First-principles data

1. NaAu3HfTe4 in P-43m: r2SCAN+rVV10 n(Au 5d) per atom summed over filled states 9.8, occupied Au 5d band center relative to the valence band maximum -3.93 eV, n(Hf 5d) per atom summed over filled states 3.1, occupied Hf 5d band center relative to the valence band maximum -2.77 eV, n(Te 5s) per atom summed over filled states 1.8, occupied Te 5s band center relative to the valence band maximum -11.61 eV
2. orthorhombic InRh₄Ta₃ in Pmma: r2SCAN electric field gradient V_zz at In 2.66 ×10²¹ V/m², In-site field-gradient asymmetry parameter 0.16, absolute value of the nuclear quadrupole coupling constant of indium 49.6 MHz, highest In NQR frequency 8.25 MHz
3. orthorhombic Al₄AuPtY₂ in Amm2: r2SCAN Fermi-level DOS projected onto Y 4d orbitals (per eV per Y atom) 0.44, Fermi-level DOS projected onto Pt 5d orbitals (per eV per Pt atom) 0.098, Fermi-level DOS projected onto Au 5d orbitals (per eV per Au atom) 0.048, Fermi-level DOS projected onto Al 3p orbitals (per eV per Al atom) 0.16
4. monoclinic Pt₈RhV₂ in C2/m: r2SCAN+SOC magnetocrystalline anisotropy constant 2.82 MJ/m³, magnetocrystalline anisotropy energy 1.4 meV per magnetic atom, spin part of the magnetisation 0.12 T